Simulation summary

SevenNet-l3i5 (machine-learned potential) gives ZnCdSn2O6 [Cm] a ΔEf of -1.42 eV/atom.

PW91 gives ZrTaC2 [P3m1] (remark: doubtful: it includes the strain energy of another functional's geometry) a ΔEf of -0.83 eV/atom.

DFT-LDA gives Ir2CaAs2 [I4/mmm] (remark: doubtful: it includes the strain energy of another functional's geometry) a ΔEf of -0.53 eV/atom.

SevenNet-0 (machine-learned potential) predicts that HfTi2PbO6 [P4/mmm] has a ΔEf of -2.42 eV/atom.

GGA-PBEsol gives TlGaCr4C2 [P-6m2] a ΔEf of -0.01 eV/atom.

GGA-PBEsol predicts that Zr2HfCN2 [P3m1] has a ΔEf of -1.67 eV/atom.

PBE+U gives Sr4LaMn5O15 [C2/m] a ΔEf of -2.59 eV/atom.

MACE-MPA-0 (machine-learned potential) gives NiCoFe2 [P4/mmm] a ΔEf of 0.01 eV/atom.